{"formula": "Zr(NEtMe)4 adsorbed on amorphous Si3N4 with 4.3 NH2 and 4.3 NH per nm²", "case": "coverage 0.43 per nm², intact", "xc": "r²SCAN+rVV10", "remark": "not checked against measurements; one small patch, and a learned potential made the glass; the surface is metastable, as it has a lower form; a bond of the surface opens", "adsorbate binding energy E_b (more negative = stronger binding) [eV]": -1.74}
{"formula": "amorphous Al2O3 with 7.2 OH per nm²", "case": "reaction AsH3 → AsH2* + H*, 1.11 nm² cell, gas at 10 Pa", "xc": "transition-state theory on r²SCAN+rVV10", "remark": "this method missed its lab check on sticking probabilities; one patch of a glass that a learned potential made; the product can fall back, so it assumes a further step that takes 1 s; the slab has a lower form; with estimated vibrations", "log10 of the net rate per site in s⁻¹ at 150 °C, for this reaction in the absence of competing ones": -29.7, "log10 of the net rate per site in s⁻¹ at 250 °C, for this reaction in the absence of competing ones": -26.1, "log10 of the net rate per site in s⁻¹ at 350 °C, for this reaction in the absence of competing ones": -23.7, "log10 of the net rate per site in s⁻¹ at 450 °C, for this reaction in the absence of competing ones": -21.9}
{"formula": "anatase-phase TiO2 with 1 Mg substituted for Ti and 2 H inserted interstitially in a cell of 16 formula units", "case": "lowest-energy config. found, stress σ = 0, s.g. P1", "xc": "HSE06 on r²SCAN+rVV10 geometries", "remark": "not checked against measurements", "calculated energy band gap [eV]": 3.68}
{"formula": "amorphous SiO2 film surface with an areal OH density of 4.1/nm²", "case": "reaction O-H* + Ru(EtCp)(dmpd) → O-Ru(EtCp)* + Hdmpd (Ru(EtCp)(dmpd) = (2,4-dimethylpentadienyl)(ethylcyclopentadienyl)ruthenium), 1.45 nm² periodic slab, gas held at 10 Pa", "xc": "transition-state theory on ωB97M-V//r²SCAN+rVV10", "remark": "not checked against measurements; one patch of a glass that a learned potential made; the slab has a lower form", "Arrhenius activation energy of the gaseous product's desorption step, 250 °C [eV]": 1.54, "log10 k in s⁻¹ for the product desorption step at 250 °C": 4.8}
{"formula": "polar orthorhombic Pca21 phase of ZrO2 in which yttrium replaces 12.5% of the cations, filling consecutive cation planes normal to c one at a time, and 3.12% of the oxygen atoms are removed for charge balance", "case": "no applied stress, Zr28Y4O62 model cell, single-domain crystal, axis convention: 1 the longest axis, 3 parallel to P on the fluorite-referenced branch", "xc": "r²SCAN", "remark": "not checked against measurements; the polar phase is strongly distorted", "piezoelectric stress coefficient e31 [C/m2]": 0.40, "piezoelectric stress coefficient e32 [C/m2]": -1.11, "piezoelectric stress coefficient e15 [C/m2]": 0.09, "piezoelectric stress coefficient e24 [C/m2]": 0.98}
{"formula": "thermal ALD of NiSi2 on Si-terminated NiSi2(111) from NiCp(NO), then SiH3Cl", "case": "doses: 10 Pa for 2 s then 100 Pa for 10 s, with 5 s purges", "xc": "a mean-field microkinetic model on rev-vdW-DF2 (worse than guessing on published processes)", "remark": "this model missed its lab check; growth from the precursor alone may be false; the model has no sink for the precursor's carbon, so any that stays limits growth; some by-products' volatility is assumed; saturation is unsure, as dense layers rebuild the surface; no growth of NiSi2, with solid SiO2 favoured; that may be false, as this functional puts deposition too far uphill; not yet steady", "net growth per cycle of nickel at a deposition temperature of 200 °C [atoms/nm²]": 0.00, "net growth per cycle of silicon at a deposition temperature of 200 °C [atoms/nm²]": 0.00}
{"formula": "Σ25 (430)[001] symmetric tilt grain boundary in fcc Al", "xc": "r²SCAN + Landauer transport", "remark": "this method missed its lab check", "Sharvin-corrected specific resistance [fΩ m²]": 0.339, "electron reflection coefficient R (mean) [%]": 31.8, "conductance per area from the Landauer formula [×10¹⁵ S/m²]": 0.9402}
{"formula": "one Y atom on free-standing monolayer 1H-MoS2 with a vacancy of one Mo and three of its S neighbours (cut from the upper face)", "case": "where it lands from above", "xc": "r²SCAN+rVV10", "Y Bader charge [e]": 1.72, "atomic moment of yttrium by Hirshfeld analysis [Bohr magnetons]": 0.11, "net magnetic moment (spin) [Bohr magnetons]": 1, "shortest Y–S interatomic distance [angstrom]": 2.54, "shortest Y–Mo interatomic distance [angstrom]": 2.96}
{"formula": "InGaZnO4 in the amorphous phase", "case": "O atom (bonded to 1 In and 2 Ga; 2.63 Å from the defect) at interstitial H (charge -1; as H on metal; nearest metals Zn at 1.6 Å, Zn at 1.8 Å, Ga at 2.6 Å, Zn at 2.7 Å and In at 3.2 Å)", "xc": "HSE06 on r²SCAN geometries", "remark": "such values missed their lab check; a learned potential made the glass; usually not the lowest form at this charge", "NQCC C_Q for ¹⁷O [MHz]": 6.59}
{"formula": "cubic Sc2O3", "sg": "Ia-3", "case": "interstitial Mg, optimal growth conditions for doping, Mg at 0 eV on a chemical-potential scale where the pure element is 0", "xc": "r²SCAN with HSE06 band edges", "remark": "a lower state may be missing; not checked against measurements", "defect formation energy at the valence band maximum (q = +2) [eV]": -5.76, "defect formation energy at the valence band maximum (q = +1) [eV]": -1.13, "defect formation energy at the valence band maximum (q = 0) [eV]": 3.84, "formation energy with the Fermi level at midgap [eV]": -0.07}
{"formula": "Cu", "sg": "Fm-3m", "case": "cleavage through a sheet of Au on Cu sites in the (111) plane, 4.52 Au per nm² or 1 per 4 primitive cells of the plane, neutral cell, cut between atomic planes 2.06 Å apart", "xc": "r²SCAN", "rigid decohesion energy at an opening of 0.25 Å [J/m2]": 0.250, "rigid decohesion energy at an opening of 0.45 Å [J/m2]": 0.623, "rigid decohesion energy at an opening of 0.65 Å [J/m2]": 1.006, "rigid decohesion energy at an opening of 0.9 Å [J/m2]": 1.430, "rigid decohesion energy at an opening of 1.4 Å [J/m2]": 2.034, "rigid decohesion energy at an opening of 2.2 Å [J/m2]": 2.510}
{"formula": "Si-O cleavage by aqueous HF/H3PO4 in a Si(OSiH3)2F-OSiH3 cluster representing SiO2", "case": "reactants plus 3 explicit H2O, preformed etchant complex conc. 1 M, associative mechanism", "xc": "LC-ωPBE-D3(BJ)/SMD//B3LYP-D4", "remark": "this method missed its lab check; in ωB97M-V/SMD it lies below a neighboring minimum, so is no barrier from that side", "ΔG of TS2 vs. separated reactants (H transfer, 25 °C) [kJ mol⁻¹]": 45.2}
{"formula": "Ni/Si-terminated NiSi(010) with one Ni atom 5.0 Å below the surface replaced by P", "case": "b < a < c setting", "xc": "rev-vdW-DF2", "remark": "this method missed its lab check on pure metals", "formation energy of substitutional P on the Ni site relative to PH3(g) − 3/2 H2(g) and ferromagnetic Ni(s) [eV]": 2.60}
{"formula": "rs-GaN with 4.17 cation% Gd", "case": "cell and ions relaxed to zero stress, single Ga46Gd2N48 SQS cell", "xc": "GGA-PBEsol", "remark": "not checked against measurements", "cell length a [angstrom]": 4.263}
{"formula": "4H-SiC (P63mc) doped with boron to 1.0×10²¹ cm⁻³ (2.08% of the silicon sites)", "case": "neutral dopants periodically arranged on hexagonal sites (4 C neighbors, symmetry 3m), undoped lattice constants from r2SCAN, SOC omitted", "xc": "LAK on r²SCAN geometries", "remark": "not checked against measurements; another form is close in energy, and other methods may prefer it", "energy of the lowest split conduction-band-edge level in the doped crystal relative to the undoped edge [eV]": 0.073, "spectral weight of the lowest sublevel of the split CBM [%]": 92, "shift with doping of the next-to-lowest level of the split conduction band minimum (CBM) [eV]": 0.249, "spectral weight of the second-lowest level of the split conduction band edge [%]": 8}
{"formula": "aqueous oxidation of the Si-C bond of Si(OH)3-CH3 (a cluster model of a low-k organosilicate) by peracetic acid", "case": "microsolvated by 3 additional H2O, c(etchant) = 1 mol/L, oxidation in multiple steps", "xc": "ωB97M-V/C-PCM//B3LYP-D4", "remark": "this method missed its lab check", "ΔG(separated reactants → reactant complex) at 25 °C [kJ mol⁻¹]": 22.1, "Gibbs free energy of the first transition state (Si-O bond formation) relative to the separated reactants at 25 °C [kJ mol⁻¹]": 111.0, "ΔG(separated reactants → intermediate adduct) at 25 °C [kJ mol⁻¹]": 96.8, "Gibbs free energy of the product complex relative to the separated reactants at 25 °C [kJ mol⁻¹]": -320.1}